crystal; symmetry; theory; result
SrBiO3; C2/m, no. 12; r2SCAN shifted to the HSE06 gap; "calculated excess of the optical onset over the energy gap 0.86 eV; E_onset (direct absorption, α = 10/μm) 1.98 eV; optical absorption coefficient for vertical transitions at a wavelength of 589 nm 26 per μm; theoretical maximum power conversion efficiency of a 0.5 μm thick solar cell from direct absorption 11.3 %"
Au2GeS3; Cmc21, no. 36; r2SCAN+rVV10 shifted to the HSE06 gap; "calculated excess of the optical onset over the energy gap 0.55 eV; E_onset (direct absorption, α = 10/μm) 3.25 eV; optical absorption coefficient for vertical transitions at a wavelength of 589 nm 0.23 per μm; theoretical maximum power conversion efficiency of a 0.5 μm thick solar cell from direct absorption 13.3 %"
Sn2SeS3; P-1, no. 2; r2SCAN+rVV10 shifted to the HSE06 gap; "calculated excess of the optical onset over the energy gap 0.61 eV; E_onset (direct absorption, α = 10/μm) 3.31 eV; optical absorption coefficient for vertical transitions at a wavelength of 589 nm 0.74 per μm; theoretical maximum power conversion efficiency of a 0.5 μm thick solar cell from direct absorption 14.8 %"
K4Ce3S8; R-3m, no. 166; r2SCAN+rVV10 shifted to the HSE06 gap; "calculated excess of the optical onset over the energy gap 0.14 eV; E_onset (direct absorption, α = 10/μm) 2.68 eV; optical absorption coefficient for vertical transitions at a wavelength of 589 nm 0.00 per μm; theoretical maximum power conversion efficiency of a 0.5 μm thick solar cell from direct absorption 16.2 %"
MnAu2I4; I-42m, no. 121; r2SCAN+U+rVV10 shifted to the HSE06 gap; "calculated excess of the optical onset over the energy gap 0.03 eV; E_onset (direct absorption, α = 10/μm) 3.20 eV; optical absorption coefficient for vertical transitions at a wavelength of 589 nm 0.00 per μm; theoretical maximum power conversion efficiency of a 0.5 μm thick solar cell from direct absorption 17.3 %"
YCuSe2; P3m1, no. 156; r2SCAN shifted to the HSE06 gap; "calculated excess of the optical onset over the energy gap 0.52 eV; E_onset (direct absorption, α = 10/μm) 2.80 eV; optical absorption coefficient for vertical transitions at a wavelength of 589 nm 0.00 per μm; theoretical maximum power conversion efficiency of a 0.5 μm thick solar cell from direct absorption 9.1 %"
KCrHfS4; Pm, no. 6; r2SCAN shifted to the HSE06 gap; "calculated excess of the optical onset over the energy gap 0.20 eV; E_onset (direct absorption, α = 10/μm) 2.63 eV; optical absorption coefficient for vertical transitions at a wavelength of 589 nm 0.00 per μm; theoretical maximum power conversion efficiency of a 0.5 μm thick solar cell from direct absorption 13.6 %"
CuInI4; I-4, no. 82; r2SCAN+rVV10 shifted to the HSE06 gap; "calculated excess of the optical onset over the energy gap 0.04 eV; E_onset (direct absorption, α = 10/μm) 2.87 eV; optical absorption coefficient for vertical transitions at a wavelength of 589 nm 0.00 per μm; theoretical maximum power conversion efficiency of a 0.5 μm thick solar cell from direct absorption 13.2 %"
Tl3Pb2SbS6; C2/m, no. 12; r2SCAN shifted to the HSE06 gap + spin-orbit coupling; "calculated excess of the optical onset over the energy gap 0.33 eV; E_onset (direct absorption, α = 10/μm) 1.32 eV; optical absorption coefficient for vertical transitions at a wavelength of 589 nm 10 per μm; theoretical maximum power conversion efficiency of a 0.5 μm thick solar cell from direct absorption 13.2 %"
CaAgScS3; Cmcm; r2SCAN shifted to the HSE06 gap; "calculated excess of the optical onset over the energy gap 0.23 eV; E_onset (direct absorption, α = 10/μm) 3.25 eV; optical absorption coefficient for vertical transitions at a wavelength of 589 nm 0.00 per μm; theoretical maximum power conversion efficiency of a 0.5 μm thick solar cell from direct absorption 12.0 %"
K2WBr2Cl4; I4/m, no. 87; r2SCAN+U+rVV10 shifted to the HSE06 gap; "calculated excess of the optical onset over the energy gap 1.07 eV; E_onset (direct absorption, α = 10/μm) 2.98 eV; optical absorption coefficient for vertical transitions at a wavelength of 589 nm 0.00 per μm; theoretical maximum power conversion efficiency of a 0.5 μm thick solar cell from direct absorption 6.3 %"
W2MoTe6; P-6m2, no. 187; r2SCAN+rVV10 shifted to the HSE06 gap; "calculated excess of the optical onset over the energy gap 0.17 eV; E_onset (direct absorption, α = 10/μm) 1.56 eV; optical absorption coefficient for vertical transitions at a wavelength of 589 nm 26 per μm; theoretical maximum power conversion efficiency of a 0.5 μm thick solar cell from direct absorption 29.4 %"
Cr3SeBr7; P3m1, no. 156; r2SCAN+U+rVV10 shifted to the HSE06 gap; "calculated excess of the optical onset over the energy gap 0.23 eV; E_onset (direct absorption, α = 10/μm) 2.74 eV; optical absorption coefficient for vertical transitions at a wavelength of 589 nm 0.00 per μm; theoretical maximum power conversion efficiency of a 0.5 μm thick solar cell from direct absorption 8.8 %"
Rb2TcI4Br2; C2/m, no. 12; r2SCAN+rVV10 shifted to the HSE06 gap; "calculated excess of the optical onset over the energy gap 0.33 eV; E_onset (direct absorption, α = 10/μm) 2.39 eV; optical absorption coefficient for vertical transitions at a wavelength of 589 nm 0.043 per μm; theoretical maximum power conversion efficiency of a 0.5 μm thick solar cell from direct absorption 15.1 %"
MgMn2S4; I41/amd, no. 141; r2SCAN shifted to the HSE06 gap; "calculated excess of the optical onset over the energy gap 0.27 eV; E_onset (direct absorption, α = 10/μm) 1.48 eV; optical absorption coefficient for vertical transitions at a wavelength of 589 nm 13 per μm; theoretical maximum power conversion efficiency of a 0.5 μm thick solar cell from direct absorption 24.1 %"
Cr7TiO12; P1, no. 1; r2SCAN+U shifted to the HSE06 gap; "calculated excess of the optical onset over the energy gap 0.09 eV; E_onset (direct absorption, α = 10/μm) 4.12 eV; optical absorption coefficient for vertical transitions at a wavelength of 589 nm 1.6 per μm; theoretical maximum power conversion efficiency of a 0.5 μm thick solar cell from direct absorption 20.1 %"
Na3In3RuO8; R-3m; r2SCAN shifted to the HSE06 gap; "calculated excess of the optical onset over the energy gap 0.73 eV; E_onset (direct absorption, α = 10/μm) 4.44 eV; optical absorption coefficient for vertical transitions at a wavelength of 589 nm 0.00 per μm; theoretical maximum power conversion efficiency of a 0.5 μm thick solar cell from direct absorption 5.4 %"
Mn5Fe(PO4)6; P1, no. 1; r2SCAN+U shifted to the HSE06 gap; "calculated excess of the optical onset over the energy gap 0.13 eV; E_onset (direct absorption, α = 10/μm) 2.55 eV; optical absorption coefficient for vertical transitions at a wavelength of 589 nm 0.58 per μm; theoretical maximum power conversion efficiency of a 0.5 μm thick solar cell from direct absorption 18.4 %"
TlIr(PO4)2; C2/m; r2SCAN shifted to the HSE06 gap; "calculated excess of the optical onset over the energy gap 0.04 eV; E_onset (direct absorption, α = 10/μm) 1.31 eV; theoretical maximum power conversion efficiency of a 0.5 μm thick solar cell from direct absorption 31.5 %"
Zr2OS3; C2/m, no. 12; r2SCAN shifted to the HSE06 gap; "calculated excess of the optical onset over the energy gap 0.24 eV; E_onset (direct absorption, α = 10/μm) 2.58 eV; optical absorption coefficient for vertical transitions at a wavelength of 589 nm 0.00 per μm; theoretical maximum power conversion efficiency of a 0.5 μm thick solar cell from direct absorption 16.4 %"
RbCrP2Se6S; C2, no. 5; r2SCAN+rVV10 shifted to the HSE06 gap; "calculated excess of the optical onset over the energy gap 0.06 eV; E_onset (direct absorption, α = 10/μm) 2.81 eV; optical absorption coefficient for vertical transitions at a wavelength of 589 nm 0.00 per μm; theoretical maximum power conversion efficiency of a 0.5 μm thick solar cell from direct absorption 12.2 %"
K2Tl3NpS6; C2/m, no. 12; r2SCAN shifted to the HSE06 gap + spin-orbit coupling; "calculated excess of the optical onset over the energy gap 0.07 eV; E_onset (direct absorption, α = 10/μm) 1.80 eV; optical absorption coefficient for vertical transitions at a wavelength of 589 nm 10 per μm; theoretical maximum power conversion efficiency of a 0.5 μm thick solar cell from direct absorption 29.0 %"
KAs; P212121, no. 19; r2SCAN+rVV10 shifted to the HSE06 gap; "calculated excess of the optical onset over the energy gap 0.02 eV; E_onset (direct absorption, α = 10/μm) 2.00 eV; optical absorption coefficient for vertical transitions at a wavelength of 589 nm 13 per μm; theoretical maximum power conversion efficiency of a 0.5 μm thick solar cell from direct absorption 32.3 %"
RbLiNbCl6; P-31c, no. 163; r2SCAN+rVV10 shifted to the HSE06 gap; "calculated excess of the optical onset over the energy gap 0.01 eV; E_onset (direct absorption, α = 10/μm) 4.41 eV; optical absorption coefficient for vertical transitions at a wavelength of 589 nm 0.00 per μm; theoretical maximum power conversion efficiency of a 0.5 μm thick solar cell from direct absorption 8.7 %"